We ran DFT (r2SCAN) on calcium metagermanate wollastonite [P-1] and found that its E_f is -2.52 eV per atom. In the lab, CaGeO3 (P-1) shows a formation enthalpy of -1285.3 kJ/mol (triclinic, 298 K).

When Mg8LaAg4 [I4/mmm] is calculated with DFT (r2SCAN), the density of states N(E) averaged over approximately E_F ± 0.4 eV is 0.498 states/eV per atom.

When Al on the Ga site (AlGa) in Sr2Ni9Ga [Cmmm] (substituted fraction x = 1/4) is calculated with vdW-DF2 (remark: doubtful: it includes the strain energy of another functional's geometry), the substitution energy is -0.60 eV.

When TaW3Se5Te3 [P3m1] is calculated with r²SCAN+rVV10, the density of states N(E) averaged over approximately E_F ± 0.4 eV is 0.239 states/eV per atom.